Calculations on Sc2Zr5GeS14 (space group P-1) with r2SCAN meta-GGA yield a crystal density of 3.40 g/cm³ and an atomization energy per atom of 5.43 eV per atom.

Calculations on monoclinic Ag2Nb3O7F3 (space group No. 4) with r2SCAN meta-GGA yield a crystal density of 5.79 g/cm³ and an atomization energy per atom of 5.64 eV per atom.

With r²SCAN+rVV10, we obtain for CdZn4S5 (space group I-4) a crystal density of 4.36 g/cm³, an E_hull (compound itself excluded from the hull) of 6 meV atom⁻¹ and an atomization energy per atom of 3.26 eV per atom.

With r2SCAN meta-GGA, we obtain for CsCo3S4 (space group P6/mmm) a crystal density of 3.86 g/cm³, an E_hull (compound itself excluded from the hull) of 67 meV atom⁻¹ and an atomization energy per atom of 3.99 eV per atom.

With r2SCAN meta-GGA, we obtain for hexagonal Hf5In2B8 (space group No. 187) a crystal density of 10.65 g/cm³, an E_hull (compound itself excluded from the hull) of 23 meV atom⁻¹, an atomization energy per atom of 6.63 eV per atom and a density of states at the Fermi level of 0.21 per eV per atom.

With r2SCAN meta-GGA, we obtain for tetragonal Ta2WO3 (space group No. 123) a crystal density of 13.49 g/cm³, an atomization energy per atom of 7.23 eV per atom and a density of states at the Fermi level of 0.477 per eV per atom.

With r²SCAN+rVV10, we obtain for C4H2B3N3 (space group R3m) a crystal density of 2.30 g/cm³, an E_hull (compound itself excluded from the hull) of 28 meV atom⁻¹ and an atomization energy per atom of 6.46 eV per atom.

With r²SCAN+rVV10, we obtain for triclinic Y6SiTe7 (space group No. 2) a crystal density of 5.33 g/cm³, an E_hull (compound itself excluded from the hull) of 16 meV atom⁻¹ and an atomization energy per atom of 5.03 eV per atom.

With OFR2, we obtain for cubic IrPt6CuSi4 (space group No. 215) a crystal density of 14.17 g/cm³ and a density of states at the Fermi level of 0.27 per eV per atom.

With r²SCAN+rVV10, we obtain for orthorhombic SnS2 (space group No. 74) a crystal density of 4.30 g/cm³, an E_hull (compound itself excluded from the hull) of 184 meV atom⁻¹, an atomization energy per atom of 3.54 eV per atom and a density of states at the Fermi level of 0.01 per eV per atom. Experimentally, SnS2 (P-3m1) has a cohesive energy of 3.49 eV per atom (heats of formation). Experimentally, SnS2 (hexagonal, P-3m1) has a density of 4.5 g/cm³.

With rev-vdW-DF2, we obtain for TiNb2MoO10 (space group P21) a crystal density of 4.23 g/cm³ and an E_hull (compound itself excluded from the hull) of 55 meV atom⁻¹.

Calculations on CaIrGe (space group P4/nmm) with r2SCAN meta-GGA yield a crystal density of 8.34 g/cm³, an E_hull (compound itself excluded from the hull) of 24 meV atom⁻¹, an atomization energy per atom of 5.09 eV per atom and a density of states at the Fermi level of 0.51 per eV per atom.

Calculations on monoclinic GdAl23ZrSi5O48 (space group No. 6) with r2SCAN meta-GGA yield a crystal density of 3.87 g/cm³, an E_hull (compound itself excluded from the hull) of 99 meV atom⁻¹ and an atomization energy per atom of 6.43 eV per atom.

Calculations on triclinic CaSi2B2O8 (space group No. 2) with r2SCAN meta-GGA yield a crystal density of 3.77 g/cm³, an E_hull (compound itself excluded from the hull) of 159 meV atom⁻¹ and an atomization energy per atom of 6.41 eV per atom. Experimentally, CaSi2B2O8 (danburite, Pnma) has a density of 2.99 g/cm³ (single crystal, 298 K).

With r2SCAN meta-GGA, we obtain for MnIr2 (space group Cm) a crystal density of 17.36 g/cm³, an E_hull (compound itself excluded from the hull) of 46 meV atom⁻¹, an atomization energy per atom of 6.09 eV per atom and a density of states at the Fermi level of 0.64 per eV per atom.

Calculations on tetragonal BaSc4Ru3Sb (space group No. 129) with r2SCAN meta-GGA yield a crystal density of 6.26 g/cm³, an E_hull (compound itself excluded from the hull) of -12 meV atom⁻¹, an atomization energy per atom of 5.16 eV per atom and a density of states at the Fermi level of 0.49 per eV per atom.